Ti adatom on the mixed Si/Ti-terminated TiSi(010) surface (FeB structure), bulk-terminated surface | r2SCAN + transition-state theory with r2SCAN vibrations (remark: this method missed its lab check on pure metals' adatoms; its lowest form is Ti on Si's site plus Si adatom; uses lower magnetic states in which it wasn't relaxed; this ideal face wouldn't be stable in equilibrium) | log10 D of the defect itself, not weighted by its concentration, in cm²/s at 300 °C across [001]: -14.6 | log10 of the surface mass-transport diffusivity δD (cm³/s) at 100 °C across [001], stoichiometric crystal: -42.9 | log10 of the surface mass-transport diffusivity δD (cm³/s) at 300 °C across [001], stoichiometric crystal: -30.8 | log10 of the surface mass-transport diffusivity δD (cm³/s) at 400 °C across [001], stoichiometric crystal: -27.5
Ta(NMe2)5 adsorbed on bare cubic TaN(100), distorted, molecular adsorbate, areal density 0.65 nm⁻² | rev-vdW-DF2 (remark: partly dissociated, with a bond stretched by over 18%; the thin slab distorts; the surface is metastable, as it has a lower form) | shortest bond from adsorbate Ta to surface N: 2.11 angstrom
neutral complex [WO2(C2H4O2)2(OH)2] in water, distorted octahedral, singlet, ligand bound by 2 carboxyl O, protonated at carboxyl O ×2; ligand, in any protonation state: acetate | ωB97M-V/SMD//B3LYP-D4 with no outer waters | WBI of the W–O bond to the ligand's carboxyl group: 0.23 | lowest W–oxo Wiberg bond index: 1.69 | highest W–oxo Wiberg bond order: 1.71 | smallest W–O(hydroxide) Wiberg bond index (WBI): 0.64 | maximum W–OH Wiberg bond index: 0.68
Mo2 adsorbed on single-layer 1T-PtSe2, putative global minimum, unreacted with the surface | r2SCAN+rVV10 (remark: this method missed its lab check; rests on an intact structure that is metastable against reacting with the surface) | cluster binding energy per atom vs. separated adatoms on the surface (positive = bound): 0.72 eV | detachment energy of one atom to an isolated adatom: 1.44 eV | excess energy per atom relative to the bulk metal: 3.64 eV | per-atom atomisation energy of the adsorbed cluster into gas-phase atoms, leaving the clean slab: 2.35 eV
gas-phase EI fragmentation SiHCl + e⁻ → [SiH]⁺ + Cl + 2e⁻ | CCSD(T)//ωB97X-D3(BJ) (remark: not checked against measurements) | thermochemical threshold at 0 K: 12.30 eV
near-interfacial Si_i defect in a SiO2/Si3N4 stack, 6.6 Å into the amorphous Si3N4 from interface 2, bonded to 4 N at charge +4, bonded to 1 H + 2 N + 1 Si at charge -2, Fermi level at the VBM of amorphous Si3N4, against Si | HISS (remark: one site in one model; includes a wider rearrangement of the stack; the defect moves or rebonds away from this site; not converged with the cell's size; not checked against measurements) | defect formation energy in charge state +4: -7.26 eV | defect formation energy in charge state -2: 7.83 eV
clean molybdenum (110) surface, reaction MoO2Cl2 → MoO2Cl* + Cl* at a full inhibitor layer of benzotriazole (bound by benzotriazole → C6H5N3*; 2.0 per nm²), 1.54 nm² supercell, gas pressure 10 Pa | transition-state theory on r2SCAN+rVV10 (remark: not checked against measurements; the inhibitors move aside, over an unknown barrier; with estimated vibrations) | log10 of the site-normalised forward rate (s⁻¹) at 400 °C, reverse step neglected: 4.2
amorphous SiO2 with 4.1 OH per nm², reaction O-H* + HfCp2Cl2 → O-Hf(C5H5)2Cl* + HCl (HfCp2Cl2 = dichlorobis(cyclopentadienyl)hafnium) at a full inhibitor layer of (dimethylamino)trimethylsilane (bound by SiMe3(NMe2) + H* → SiC3H9* + C2H7N; 2.8 per nm²), less one molecule per cell,, 1.45 nm² cell, gas at 10 Pa | transition-state theory on HSE06-D3(BJ)//r2SCAN+rVV10 (remark: not checked against measurements; one patch of a glass that a learned potential made; the slab has a lower form; with estimated vibrations) | log10 of net reaction events per site per second at 150 °C, disregarding competing reactions: -9.9 | log10 of net reaction events per site per second at 250 °C, disregarding competing reactions: -8.3 | log10 of net reaction events per site per second at 350 °C, disregarding competing reactions: -7.2
hydroxylated anatase TiO2(001), with 4.7 terminal OH per nm², after adsorbing 0.8 HCl per nm², reaction HCl(g) → HCl(surface, split or whole), 1.28 nm² cell | RPBE//r2SCAN+rVV10 (remark: not checked against measurements; a rebuilt layer, which a real surface needn't reach) | mean reaction energy between zero coverage and this coverage: -0.31 eV
tetragonal Hf4NiP in P4/mcc, cell and coordinates from the r²SCAN meta-GGA | r2SCAN + Boltzmann transport with a constant mean free path (remark: this method missed its lab check; the bands' parts of the mean Hall coefficient nearly cancel, so unequal scattering could change even its sign) | apparent carrier concentration from the magnitude of the mean Hall coefficient at 295 K: 3.54 ×10²² cm⁻³ | Hall mobility per nm of mean free path at 295 K: 0.989 cm² V⁻¹ s⁻¹
gas-phase formation of TaClF4 and AlCl2F from TaF5 and AlCl3 via ligand exchange | collision-limit rate theory on PBE0-D3(BJ)//ωB97X-D3(BJ) (remark: not checked against measurements; no saddle was found, and the real rate may be far lower; the pair may be trapped as a complex) | log10 of an upper limit on the rate constant (cm³ molecule⁻¹ s⁻¹) at 100 °C in the high-pressure limit: -10.0 | log10 of an upper limit on the rate constant (cm³ molecule⁻¹ s⁻¹) at 200 °C in the high-pressure limit: -9.9 | log10 of an upper limit on the rate constant (cm³ molecule⁻¹ s⁻¹) at 300 °C in the high-pressure limit: -9.8 | log10 of an upper limit on the rate constant (cm³ molecule⁻¹ s⁻¹) at 400 °C in the high-pressure limit: -9.7
amorphous SiBCN network in which 8% of the atoms are hydrogen (simulation cell Si28B24N54C8H10), reaction B-C + H2O → B-OH + H-C of one molecule with one B-C bond, cleavage of one 1.59 Å bond selected for a low-lying TS, attacked B coordinated to 2 N and 1 C, departing C to 3 B and 1 Si at 99°, 116° and 126° relative to the cleaved bond | transition-state theory on r2SCAN+rVV10 (remark: not checked against measurements; the glass is a bond-switching model; this glass's gap and easiest reactions may be those of defects; no tunnelling or back reaction) | intrinsic rate constant at 400 °C with the molecule in place at the bond (log10 of the value in s⁻¹): 6.8 | base-10 logarithm of the per-bond reaction rate in s⁻¹ under equilibrium with the gas phase (p = 1 bar, T = 400 °C): 5.6 | intrinsic rate constant at 900 °C with the molecule in place at the bond (log10 of the value in s⁻¹): 9.7 | base-10 logarithm of the per-bond reaction rate in s⁻¹ under equilibrium with the gas phase (p = 1 bar, T = 900 °C): 5.3
O2/Co(0001) adsorption system | optB88-vdW//rev-vdW-DF2 (remark: the same calculation in rev-vdW-DF2 missed its lab check on binding energies; some starts fell apart, so it may be short-lived) | adsorption free energy in the harmonic approximation at 200 °C and 10 Pa: 0.26 eV | adsorption free energy in the harmonic approximation at 300 °C and 10 Pa: 0.49 eV | adsorption free energy in the harmonic approximation at 400 °C and 10 Pa: 0.72 eV
MgO, substitutional P impurity at the O site, total spin moment of 0 μB in the +3 charge state and 1 μB in the +2 charge state | r2SCAN + one-dimensional multiphonon theory with HSE06 coupling (remark: it has rearranged away from the named sites; a lower electronic state was found; one charge is never the lowest (negative U); the carrier changes its orbital on the way; one vibration describes it poorly; from an extrapolated curve; other routes probably dominate; such values missed their lab check badly, and real capture can be far faster) | electron capture cross section by direct multiphonon emission at 300 K for the defect in charge state +3: 1.4e-16 cm²
polar orthorhombic (Pca21) Hf0.5Zr0.5O2 with Te on 6.25% of the cation sites, stress-free, one quasi-random Hf15Zr15Te2O64 cell, uniform polarization reversal with the polar and spacer layers swapping roles | r2SCAN+rVV10 (remark: this method missed its lab check; another path to the same state is lower; real films switch at far lower fields) | intrinsic coercive field from max. dE/dP along the path, forward switching: 16.4 MV/cm | backward intrinsic coercive field (maximum-slope estimate from the switching path): 15.4 MV/cm
HfF4 on 1 ML fcc-site H preadsorbed on Ru(0001), molecular adsorbate, areal density 0.99 nm⁻² | r2SCAN+rVV10 | Bader charge on the adsorbate (net, positive for electron loss): -0.06 e | change in work function on adsorption (ΔΦ): 0.29 eV
slab model of the monoclinic Hf0.5Zr0.5O2 (110) surface (P21/c, free-standing, 7 cation layers), clean surfaces, Hf and Zr occupying alternate lattice planes | r2SCAN+rVV10 (remark: not checked against measurements; the k-mesh can miss a band edge) | ionization energy of the surface with the higher vacuum level: 5.76 eV | ionization potential (IP) at the face with the lower vacuum level: 5.62 eV | electron affinity referenced to the higher of the slab's two vacuum levels: 1.93 eV | electron affinity χ at the face with the lower vacuum level: 1.79 eV | calculated bandgap energy (counting any surface states): 3.82 eV
β-Ga2O3 in C2/m, Mg on Ga's site, charge +1, spin 1, on the Ga site with 6 O at a mean 2.00 Å, about C1 symmetry, nucleus: Ga with 4 O at 1.81 to 1.90 Å, 3.34 Å from the atom with the most spin | HSE | Voronoi spin population of the atom: -0.006 electrons | s-orbital spin population in the atom's PAW sphere: -0.003 electrons | PAW-sphere p spin population of the atom: -0.007 electrons | N_d↑ − N_d↓ in the atom's PAW sphere: 0.003 electrons
tetragonal (P42/nmc) Hf0.5Zr0.5O2 with Al on 12.5% of the cation sites, Ti on 6.25% of the cation sites and compensating vacancies on 3.12% of the O sites, stress-free, one quasi-random Hf13Zr13Al4Ti2O62 cell | DFT-LDA (remark: the same calculation in r2SCAN+rVV10 missed its lab check; a more distorted form of the stress-free polar phase is lower) | E − E_Pca2_1: -47.6 meV per formula unit
gas-phase formation of SiBr3Cl and SiH2BrCl from SiBr4 and SiH2Cl2 via ligand exchange | ωB97X-D3(BJ) | ΔS‡(298 K, 1 bar) relative to separated reactants on the singlet surface: -156.6 J/(mol K) | ZPVE term in the enthalpy barrier for the singlet channel with respect to infinitely separated reactants: 0.8 kJ/mol
Ir(EtCp)(CO) adsorbed on Ir(111) | rev-vdW-DF2 | minimum Ir-Ir bond length between adsorbate and surface: 2.59 angstrom | shortest C–Ir bond length between adsorbate and surface: 1.96 angstrom | largest C-C bond length inside the adsorbate: 1.52 angstrom | largest Ir-C bond length inside the adsorbate: 2.27 angstrom | internal C-O bond length of the adsorbate: 1.18 angstrom
an isolated pair of neutral Be and K atoms, lowest electronic state found, relative to the separate atoms | scalar-relativistic CCSD(T) (remark: not checked against measurements) | potential energy of interaction with the atoms 0.07 Å apart: 9812.2 eV | potential energy of interaction with the atoms 0.1 Å apart: 5829.3 eV | potential energy of interaction with the atoms 0.125 Å apart: 4114.6 eV | potential energy of interaction with the atoms 0.15 Å apart: 3061.0 eV | potential energy of interaction with the atoms 0.2 Å apart: 1873.8 eV | potential energy of interaction with the atoms 0.25 Å apart: 1230.3 eV
sphalerite-type Al0.67Sc0.33N with 6.25% Mg occupancy of the cation sites and a compensating vacancy fraction of 2.08% on the N sites, fully relaxed, single Al29Sc16Mg3N47 SQS | r2SCAN+rVV10 (remark: not checked against measurements) | a lattice parameter: 4.564 angstrom
single-atom Ca on a free-standing graphene monolayer with a 4-atom vacancy (central C + 3 first neighbours) | rev-vdW-DF2 on r2SCAN+rVV10 geometries (remark: the same calculation in r2SCAN+rVV10 missed its lab check) | binding energy at the global-minimum site with respect to the free atom, positive if bound: 3.71 eV | energy at the top of the pass-through barrier, relative to the atom far from the sheet: -2.89 eV | relative energy of the deepest site (zero: adatom on pristine sheet): -2.80 eV | transition-state energy of through-layer migration, adatom on the pristine layer as reference: -1.98 eV